PET-OMat-S (machine-learned potential) gives tetragonal Li5PTe [P4/mmm] (using the Li5PSe cell parameters) an elastic constant C44 of 57.45 GPa, a Poisson's ratio (Hill average) of 0.190, a longitudinal speed of sound in a polycrystal of 5.925 km/s, a transverse speed of sound in a polycrystal of 3.665 km/s and an elastic Debye temperature of 486.3 K.